Simulation summary

PBEsol gives monoclinic Sr2SeSO2 (space group Cc) (ε_biax = +1% in the (001) plane) a longest S–neighbour distance in the first coordination sphere of 1.712 angstrom and a strain component in the direction normal to (001) of -0.860 %.
PBEsol gives orthorhombic InS (space group Pnnm) a longest S–neighbour distance in the first coordination sphere of 2.574 angstrom.
PBEsol predicts that VTa2NbS8 (space group Pmmm) (-3% biaxial strain in the (001) plane) has a longest S–neighbour distance in the first coordination sphere of 2.461 angstrom and a strain component in the direction normal to (001) of 0.897 %.
PBE predicts that monoclinic Ge3SSeTe (space group Cm) (+2.4% strain applied along the [001] axis) has a longest S–neighbour distance in the first coordination sphere of 2.546 angstrom and a mean transverse strain ε_trans of -0.462 %.
r2SCAN gives TiSn3S4Se4 (space group C2/m) (+3% biaxial strain in the (010) plane) a longest S–neighbour distance in the first coordination sphere of 2.622 angstrom and a strain component in the direction normal to (010) of -1.506 %.
rev-vdW-DF2 predicts that monoclinic Ge4S2SeTe (space group Pm) (ε_biax = +2% in the (001) plane) has a longest S–neighbour distance in the first coordination sphere of 2.525 angstrom and a strain component in the direction normal to (001) of -1.308 %.
rev-vdW-DF2 gives monoclinic W2Mo2STe7 (space group Pm) (-2% strain applied along the [100] axis) a longest S–neighbour distance in the first coordination sphere of 2.455 angstrom and a mean transverse strain ε_trans of 0.417 %.
PBE predicts that orthorhombic GeBi2S2Te2 (space group Imm2) (pressurized to 1.5 GPa) has a longest S–neighbour distance in the first coordination sphere of 3.101 angstrom and a volume change of -4.664 %.
PBE gives orthorhombic MnSO4 (space group Cmcm) (+1.6% strain applied along the [010] axis) a longest S–neighbour distance in the first coordination sphere of 1.513 angstrom and a mean transverse strain ε_trans of -0.374 %.
r2SCAN predicts that orthorhombic Ag2SO4 (space group Fddd) (ε_biax = -1% in the (100) plane) has a longest S–neighbour distance in the first coordination sphere of 1.484 angstrom and a strain component in the direction normal to (100) of 1.585 %.
PBEsol gives monoclinic HgZn3S3Te (space group Cm) (-0.75% strain applied along the [001] axis) a longest S–neighbour distance in the first coordination sphere of 2.544 angstrom and a mean transverse strain ε_trans of 0.225 %.
PBE+D3(BJ) gives monoclinic BiS2 (space group C2/m) (ε_biax = -1% in the (001) plane) a longest S–neighbour distance in the first coordination sphere of 2.812 angstrom and a strain component in the direction normal to (001) of 0.758 %.